Simulation summary

ionizing collision of an electron with a free RuS<sub>3</sub> molecule producing RuS<sub>2</sub> + S⁺ + 2e by r2SCAN-D4//ωB97X-D3(BJ) (remark: not checked against measurements; a ground state's spin is unsure) => thermodynamic threshold energy at 0 K 14.55 eV